Crystal	Symmetry	Case	Functional	Electron affinity [eV]
PbCd<sub>2</sub>Se<sub>3</sub>	C2/c	(0 1 0) slab, slab thickness = 6.2 Å	HSE12	3.76
CsAg<sub>3</sub>Se<sub>2</sub>	C2/m	(1 0 0) slab, slab thickness = 22.8 Å	r²SCAN	3.54
CsBr<sub>3</sub>	R-3m	(11-20) slab, slab thickness = 9.6 Å	HSE	4.00
KFeCl<sub>4</sub>	P2<sub>1</sub>/c	(0 0 1) slab, slab thickness = 4.9 Å	HSE	4.58
YBr<sub>3</sub>	-	point defect Br<sub>Y</sub>[0] in a sheet, supercell size: 32 atoms	HSE	6.80
SrLaCuTe<sub>3</sub>	P2<sub>1</sub>/m	(0 1 0) slab, slab thickness = 8.7 Å	WC	3.19
Li<sub>2</sub>AcBS<sub>4</sub>	I-42m	(1 0 0) slab, slab thickness = 12.6 Å	HSE	3.68
KMg2Cd2As3	R-3m	(11-20) surface, 6.6 Å film	HSE	3.54